BaMgPtZn2 in #44 by DFT (r2SCAN) → nearest neighbours (Pt–Zn) 2.63 Å, nearest neighbours (Mg–Pt) 2.66 Å, nearest neighbours (Ba–Pt) 3.36 Å
La4Ni2Ru in #122 by DFT (r2SCAN) → unscreened plasma energy of free electrons 1.53 eV, least unscreened plasma energy over polarisations 1.47 eV, lowest plasmon 10.45 eV, plasmonic quality −ε1/ε2 at 633 nm 0.10, sunlight absorbed by an opaque piece 39 %, daylight through a 10 nm film 17 %
Ti2VGa2 in #127 by DFT (r2SCAN) → mean Bader basin volume (Ti) 11.6 Å³, mean Bader basin volume (V) 15.8 Å³, mean Bader basin volume (Ga) 20.2 Å³
Pt2Ga in P63/mmc by DFT (r2SCAN) → resistivity times mean free path along worst axis 30.6 ×10⁻¹⁶ Ω m²
YPtAuZn in #160 by DFT (r2SCAN) (remark: metallic, and in good metals electrons carry most of the heat) → bulk over shear modulus 3.07, longitudinal sound speed 3.61 km/s, transverse sound speed 1.72 km/s, mean sound speed 1.93 km/s, Debye temperature 214 K, minimum lattice thermal conductivity 0.54 W/(m K)
Li2Pb2WO6 in P-3 by r2SCAN+rVV10 → electron mass (in the ab plane) 0.77 m_e, electron mass (along c) 0.53 m_e
ZrPtCu4 in F-43m by DFT (r2SCAN) → unscreened plasma energy of free electrons 2.84 eV, lowest plasmon 14.17 eV, sunlight absorbed by an opaque piece 43 %, daylight through a 10 nm film 16 %, mean interband ε2 from 800 to 2500 nm 43
ScPaVO6 in #5 by DFT (r2SCAN) → electrons per atom (filled shells, V 3d) 2.9, band centre from the valence band top (filled shells, V 3d) -3.79 eV, electrons per atom (filled shells, O 2p) 4.8, band centre from the valence band top (filled shells, O 2p) -3.80 eV
K4IrH6 in Im-3m by DFT (r2SCAN) → mean Bader charge (K) 0.71 e, mean Bader charge (Ir) 0.04 e, mean Bader charge (H) -0.48 e
La4Al6O15 in #15 by DFT (r2SCAN) → bulk modulus 87 GPa
rutile MnF2 by r2SCAN+U → magnetic moment 0.00 μB/atom
CsTlPbF6 in #149 by DFT (r2SCAN) → hole mass (in the ab plane) 4.7 m_e
BaScTe2 in #166 by r2SCAN+rVV10 (remark: metallic, and in good metals electrons carry most of the heat) → bulk over shear modulus 1.77, longitudinal sound speed 3.90 km/s, transverse sound speed 2.21 km/s, mean sound speed 2.46 km/s, Debye temperature 230 K, minimum lattice thermal conductivity 0.46 W/(m K)
K2Pu2O7 in P21/m by r2SCAN+U → other spins edge below the valence band top 0.74 eV, other spins edge above the conduction band bottom 0.51 eV
Pr2BiO2 in I4/mmm by DFT (r2SCAN) → quadrupole coupling size (O) 0.527 MHz, highest NQR line (O) 0.158 MHz
LaMgAg4Zn2 in #166 by DFT (r2SCAN) → absorption of a small sphere in water (400 to 700 nm) 27 μm²/μm³, absorption of a small sphere in water (700 to 1350 nm) 3.0 μm²/μm³